BLYP predicts that a sheet of VPbPCl (on the lattice of TaPbPCl) (remark: doubtful) has a density of states within about 0.2 eV of the Fermi energy of 0.427 states/eV per atom. DFT-PBE gives FeB-type TiSi (+3.6% biaxial strain in the (001) plane, other dimensions held) (remark: doubtful) a density of states within about 0.2 eV of the Fermi energy of 0.340 states/eV per atom. DFT-PBEsol gives CrTaN₂ [Cm] (remark: not the ground state) a density of states within about 0.2 eV of the Fermi energy of 0.603 states/eV per atom, a mean Fermi velocity ⟨vF⟩ of 3.230 10⁵ m/s and a spin polarization P close to the Fermi level of 37.09 %. DFT-PBE gives IrPt₂PdSi₄ [Pm] (+1.5% uniaxial strain along [001]) a density of states within about 0.2 eV of the Fermi energy of 0.256 states/eV per atom, an elastic strain energy of 2.099 meV/atom and a uniaxial stress σ (positive in tension) of 2.820 GPa.